First-principles data

According to r2SCAN+rVV10, aniline adsorbed on fluorinated β-Ga2O3(010), with 2.9 terminal F and 8.7 bridging F per nm² (coverage 0.73 per nm², intact) (remark: the surface is metastable, as it has a lower form; a bond of the surface opens) has a shortest N_ads–Ga_surf bond distance of 1.97 Å, a shortest donor-H-to-acceptor distance in N-H···F hydrogen bonds from the adsorbate of 1.70 Å, a largest Δd(C-N) on adsorption of 0.074 Å, a largest Δd(N-H) on adsorption of 0.031 Å and a largest C-C bond length change upon adsorption of -0.012 Å.
According to r2SCAN+rVV10, NH3 on clean GaN(10-10) (coverage 1.01 per nm², intact) has a shortest N_ads–Ga_surf bond distance of 2.05 Å, a shortest N-H···N hydrogen bond length, from the adsorbate's H to the acceptor of 1.88 Å and a largest Δd(N-H) on adsorption of 0.037 Å.